Simulation summary

FeMn (space group Pm-3m) was studied in PBEsol, where its electronic DOS in a window of about ±0.2 eV centered on the Fermi energy equals 1.111 states/eV per atom, its mean Fermi speed equals 3.211 10⁵ m/s, its spin polarisation in the vicinity of the Fermi level equals 46.02 % and its maximum local spin moment equals 1.786 Bohr magnetons.